Computed values

Task: estimate the r²SCAN+rVV10 with HSE06 band edges result for F on the Te site in monoclinic Ag₂In₂TeSe₃ [#5] (at the defect's most favorable μ limit).
Answer: energy of formation for net charge +1 with the electron chemical potential at the VBM 0.72 eV, energy of formation for net charge 0 with the electron chemical potential at the VBM 1.63 eV and energy of formation for net charge -1 with the electron chemical potential at the VBM 2.62 eV

Q: What does r²SCAN+rVV10 with HSE06 band edges give for Li on the Sr site in orthorhombic SrIn₂S₄ [#70] (8b site (0.12, 0.12, 0.62), under growth conditions most favorable to the defect) (remark: further charges may be stable)?
A: The energy of formation for net charge 0 with the electron chemical potential at the VBM is 1.98 eV and the energy of formation for net charge -1 with the electron chemical potential at the VBM is 2.66 eV.

Task: estimate the r²SCAN+rVV10 with HSE06 band edges result for a vacancy on the Bi sublattice in monoclinic BiInTeS₂ [#11] (at the defect's most favorable μ limit) (remark: further charges may be stable).
Answer: energy of formation for net charge +3 with the electron chemical potential at the VBM -0.36 eV, energy of formation for net charge +2 with the electron chemical potential at the VBM 0.66 eV, energy of formation for net charge +1 with the electron chemical potential at the VBM 0.58 eV, energy of formation for net charge -1 with the electron chemical potential at the VBM 1.95 eV and energy of formation for net charge -3 with the electron chemical potential at the VBM 3.63 eV

Q: What does r²SCAN with HSE06 band edges give for C on P's site in Au3SnP7 [P21/m] (site 4f at 0.17 0.08 0.83, in the growth that favours it most)?
A: The energy of formation for net charge 0 with the electron chemical potential at the VBM is 1.81 eV and the energy of formation for net charge -1 with the electron chemical potential at the VBM is 1.82 eV.